Computed values

Task: estimate the PBE+D3(BJ) result for trigonal S₂Se₂TaW (P3m1) (-1.6% biaxial strain parallel to (0001)).
Answer: length of lattice vector a 3.237 Å, c 12.41 Å, D_calc 8.655 g/cm^3, nearest-neighbor distance averaged over all atoms 2.469 Å, shortest S nearest-neighbour distance 2.414 Å and longest S–neighbour distance in the first coordination sphere 2.440 Å

Task: estimate the HSE06@PBE result for ideal β-cristobalite germania.
Answer: computed band gap Eg 4.74 eV
Measurements on GeO2 (amorphous) find an optical gap of 5.6 eV (absorption edge, fused glass).

Q: What does DFT-LDA give for Ta3VO10 (Pm) (at 5 GPa)?
A: The computed band gap Eg is 1.44 eV.

Q: What does DFT (PBE) give for hexagonal C₃ScTl₃ (P6₃/mmc)?
A: The D_calc is 9.329 g/cm^3, the nearest-neighbor distance averaged over all atoms is 2.374 Å, the length of lattice vector a is 3.757 Å, the c is 20.22 Å and the avg. 1NN shell distance (Tl site) is 2.423 Å.

Q: What does HSE06@PBE give for orthorhombic AgLiO₆Ta₂ (Cmmm) (using the NaLiTa₂O₆ cell parameters)?
A: The computed smallest valence-to-conduction band gap at the same k-point is 3.534 eV.

Task: estimate the SCAN result for a nanosheet of Br₃ClCr₂I₂ (biaxially strained in plane by +1%).
Answer: net magnetization 0.75 Bohr magnetons per atom

Q: What does revPBE give for Na4CdTl3 (P-4m2) (-3% biaxial strain in the (100) plane)?
A: The volume is 27.3 Å^3/atom.

Task: estimate the MACE-MPA-0 (machine-learned potential) result for Sr2HfPbO6 (Pmm2).
Answer: enthalpy of formation -2.64 eV per atom

Task: estimate the vdW-DF-cx result for α-Ga2O3 (R-3c) (+1.2% uniaxial strain along [11-20]) (remark: doubtful).
Answer: mh* (harmonic average over directions) 1.371 m0

Q: What does DFT-LDA give for triclinic CdHg₃MgTe₆Zn (P1) (+1.2% uniaxial deformation along [010])?
A: The volume is 32.3 Å^3/atom.

Q: What does DFT (PBEsol) give for tetragonal CN₂Nb₂Ti (I4mm) (remark: doubtful: it includes the strain energy of another functional's geometry)?
A: The enthalpy of formation is -1.24 eV per atom.

Task: estimate the MACE-MPA-0 (machine-learned potential) result for AuAlSe2 (P-3m1).
Answer: lowest optical phonon frequency at Γ (imaginary shown as negative) -54.33 cm-1

Q: What does GFN1-xTB (tight binding) give for α-Si3N4 (P31c) (-2% biaxial strain in the (0001) plane)?
A: The average electron effective mass is 1.03 m0.
When Si3N4 (amorphous) is measured, the electron mass is 0.5 m_e (film, approximate value).

Task: estimate the DFT (PBEsol) result for orthorhombic HfO₄V (P2₁2₁2).
Answer: maximum site-projected spin moment 1.027 μB

Task: estimate the DFT-LDA result for tetragonal GeNiPd (P4/nmm) (remark: doubtful: it includes the strain energy of another functional's geometry).
Answer: enthalpy of formation -0.51 eV per atom

Task: estimate the DFT (PBEsol) result for AlGaO3 (R3c).
Answer: average electron effective mass 0.33 m0

Task: estimate the PET-OMAD-S (machine-learned potential) result for trigonal C₂Nb₆O₅W (P3m1).
Answer: lowest optical phonon frequency at Γ (imaginary shown as negative) 25.17 cm-1

Q: What does rev-vdW-DF2 give for trigonal Bi₂Ge₂Te₅ (-1.5% biaxial strain parallel to (0001))?
A: The strain energy is 3.340 meV atom⁻¹ and the half-trace of the in-plane stress tensor (compression negative) is -1.135 GPa.

Task: estimate the DFT (PBE) result for tetragonal AuMgNa₄ (I422) (+3% biaxial strain parallel to (110)).
Answer: volume 30.5 Å^3/atom

Task: estimate the PBE+D3(BJ) result for orthorhombic B₂Ga₂N₃P (Pmm2) (under 6 GPa pressure).
Answer: longest Ga–neighbour distance in the first coordination sphere 1.959 Å and (V − V0)/V0 -6.623 %

Task: estimate the PET-OMat-S (machine-learned potential) result for CuPt-ordered InP₀.₅As₀.₅.
Answer: bulk modulus B0 53 GPa

Task: estimate the DFT (PBE) result for Ba2Zr2SSe5 (Amm2).
Answer: volume 28.7 Å^3/atom

Task: estimate the EAM (force field) result for orthorhombic AuPb₄ (Ccce) (initial space group Aea2).
Answer: ΔE relative to Ccce 0.000 meV atom⁻¹

Q: What does HSE06@PBE give for W2MoO9 (P-3m1) (+0.75% biaxial strain in the (0001) plane)?
A: The computed band gap Eg is 1.93 eV.